First-principles data

formula; space group; theory; bulk modulus B [GPa]; lab value
bcc bismuth; -; r2SCAN+rVV10; 60; Bi (R-3m): bulk modulus 33 GPa (298 K)
ilmenite-type magnesium metastannate; R-3; r²SCAN; 160; -
YScMg4Zn2; P-4m2; r²SCAN; 54; -
RbPO3; P21/c; r²SCAN; 29; -
tetragonal V-Ni-Ga compound VNi6Ga; P4/mmm; r²SCAN; 222; -
ScRuRhGa; Pmmm; r²SCAN; 182; -
rhombohedral Sc-Ag-Ga-Al compound Sc4AgGa2Al; R-3m; r²SCAN; 85; -
HfZr3Bi2As2; P3m1; r²SCAN; 108; -